## orthorhombic Ba2ScBiZr2O9 (Cmmm, orthorhombic)
DFT-r2SCAN results
remark: doubtful
hole mass (harmonic mean over directions): 1.724 m_e

## orthorhombic chlorine (Pbca, orthorhombic), at 6 GPa
r2SCAN-L results
hole mass (harmonic mean over directions): 1.960 m_e

## chalcopyrite cadmium silicon arsenide (I-42d, tetragonal), -2.25% biaxial strain in the (100) plane
DFT-PBEsol results
hole mass (harmonic mean over directions): 0.115 m_e
energy relative to the unstrained cell: 7.539 meV/atom
mean in-plane stress, positive in tension: -2.228 GPa

## wurtzite cadmium selenide
OFR2 results
hole mass (harmonic mean over directions): 0.230 m_e
experiment: hole mass 0.6 m_e

## rhombohedral Sc3YSe3S3 (R3, rhombohedral)
MS0 results
hole mass (harmonic mean over directions): 0.596 m_e

## monoclinic C16H6Cl2N4 (P2_1/c, monoclinic)
r2SCAN+D3(BJ) results
hole mass (harmonic mean over directions): 3.232 m_e

## rhombohedral Ba2LaTaO6 (R-3, rhombohedral)
BEEF-vdW results
hole mass (harmonic mean over directions): 2.395 m_e

## monoclinic strontium metatantalate (C2/m, monoclinic), +1% biaxial strain in the (100) plane
DFT-PBEsol results
hole mass (harmonic mean over directions): 1.190 m_e
energy relative to the unstrained cell: 1.555 meV/atom
mean in-plane stress, positive in tension: 1.922 GPa

## anti-K2NiF4-type Ca4Bi2O, +2.4% shear strain between [001] and [100]
vdW-DF-C09 results
hole mass (harmonic mean over directions): 0.191 m_e
energy relative to the unstrained cell: 1.123 meV/atom
shear stress: 0.585 GPa

## monoclinic ordered Cd0.5Zn0.5Te0.25S0.75 (Cm, monoclinic)
DFT-r2SCAN results
hole mass (harmonic mean over directions): 0.313 m_e

## monoclinic C7H8N4Te (P2_1, monoclinic), -3% biaxial strain in the (010) plane, other dimensions held
LAK results
remark: doubtful
hole mass (harmonic mean over directions): 6.469 m_e

## trigonal RaMnTeO6 (P312, trigonal)
DFT-PBEsol results
hole mass (harmonic mean over directions): 3.029 m_e
shear modulus (Hill average): 42.87 GPa
Young's modulus (Hill average): 112.5 GPa
elastic constant C11: 199.7 GPa
elastic constant C12: 93.04 GPa
elastic constant C13: 56.27 GPa

## TiPd2O6 (P-31m)
vdW-DF results
remark: doubtful
hole mass (harmonic mean over directions): 1.121 m_e

## Cd4S2SeTe (P-4m2)
PBEsol+D3(BJ) results
hole mass (harmonic mean over directions): 0.153 m_e

## gamma-magnesium hydride (Pbcn, orthorhombic)
DFT-PBEsol results
hole mass (harmonic mean over directions): 1.080 m_e
shear modulus (Hill average): 32.61 GPa
Young's modulus (Hill average): 80.06 GPa
Poisson's ratio (Hill average): 0.228
longitudinal speed of sound in a polycrystal: 7.888 km/s
transverse speed of sound in a polycrystal: 4.684 km/s

## tetragonal Zn4O3S (I-42m, tetragonal), -1.6% uniaxial strain along [110]
optB88-vdW results
hole mass (harmonic mean over directions): 0.452 m_e

## orthorhombic Li3NbS2Se2 (Cmm2, orthorhombic), +1.6% biaxial strain in the (100) plane, other dimensions held
DFT-HSE06 results
remark: doubtful
hole mass (harmonic mean over directions): 1.839 m_e

## Ba2ScBiO6 (Fm-3m)
DFT-r2SCAN results
remark: doubtful
hole mass (harmonic mean over directions): 1.195 m_e

## monoclinic Na2AuGaF6 (C2/m, monoclinic), -0.5% biaxial strain in the (100) plane
DFT-HSE06 results
remark: doubtful
hole mass (harmonic mean over directions): 5.707 m_e

## orthorhombic LiAg2Cl3 (Cmmm, orthorhombic)
DFT-r2SCAN results
hole mass (harmonic mean over directions): 0.708 m_e
median energy of the optical transitions: 8.753 eV
energy relative to the I4/mmm order: 1.332 meV/atom

## LaLuO3 (P2/c)
DFT-HSE06 results
remark: doubtful
hole mass (harmonic mean over directions): 1.163 m_e

## orthorhombic ordered SrSe0.25Te0.75 (Cmmm, orthorhombic), +2.4% uniaxial strain along [100], other dimensions held
BLYP+D3 results
hole mass (harmonic mean over directions): 0.399 m_e

## NiAs-type barium oxide
DFT (LDA) results
remark: doubtful
hole mass (harmonic mean over directions): 0.729 m_e

## orthorhombic Au2CdGeS4 (Pmn2_1, orthorhombic), -1.6% biaxial strain in the (100) plane
DFT-r2SCAN results
remark: doubtful
hole mass (harmonic mean over directions): 0.763 m_e